Simulation summary

RbTlS in P3m1 was studied in DFT (LDA), where its formation energy equals -0.77 eV/atom.

LuZrSbO6 in P312 was studied in r²SCAN+D3(BJ), where its lowest optical phonon at the zone centre (negative if imaginary) equals 81.99 cm⁻¹, its mean electronic relative permittivity equals 4.008, its long-wavelength refractive index (mean over directions) equals 2.002 and its birefringence (extraordinary less ordinary index) equals -0.179.

Ag2POF5 in Imm2 was studied in SevenNet-0 (machine-learned potential), where its volume equals 16.8 Å³/atom.

Y3ZnHgIn in I4/mmm was studied in DFT (LDA) (remark: doubtful: it includes the strain energy of another functional's geometry), where its energy of mixing from Y3Zn2In and Y3Hg2In in the P4/mmm structure equals 9.738 meV/atom.

Within DFT (LDA), In6AlN7 in R3m (remark: doubtful: it includes the strain energy of another functional's geometry) is found to have a formation energy of -0.36 eV/atom.

Li2SnO3 in C2/c was studied in DFT (LDA), where its volume equals 11.6 Å³/atom.

Within DFT (LDA), SnGe6C in P3m1 (ε_[0001] = +0.75%, uniaxial) is found to have a volume of 20.9 Å³/atom.

Within DFT (r2SCAN), anti-Ruddlesden–Popper Ca4As2O (using the Ca4P2O cell parameters) is found to have a mean distance to the nearest neighbour of 2.524 Å and a mean distance from the As site to its 9 nearest neighbours of 3.110 Å.